Simulation summary

Calculations on In at the Hf position in monoclinic HfO₂ (charge +1, spin 1, about C1 symmetry, nucleus: Hf with 7 O at 2.04 to 2.20 Å, 2.14 Å from the atom with the most spin) with DD-PBE0 on HSE06 geometries (remark: a lower, rearranged state exists; the isotropic part lacks core polarization) yield a ¹⁷⁷Hf isotropic hyperfine parameter a_iso of -9.20 MHz and a ¹⁷⁷Hf anisotropic hyperfine parameter b (A∥ = a + 2b) of -0.35 MHz.